We ran PET-OMat-S (machine-learned potential) on Be2ZnHgSe4 (I-4) and found that its elastic stiffness coefficient c44 is 40.15 GPa, its isotropic Poisson ratio (VRH) is 0.278, its polycrystalline longitudinal sound velocity is 4.191 km s⁻¹, its transverse wave speed c_T in a polycrystalline solid is 2.324 km s⁻¹ and its Debye temperature Θ_D from the average sound velocity is 276.8 K.
We ran PBEsol on GaFe3Ge2 (Cmmm, no. 65) and found that its density of states within about 0.4 eV of the Fermi energy is 0.615 states/eV per atom, its spin polarisation near the Fermi level is -54.46 % and its highest spin moment of any atom is 1.560 μ_B.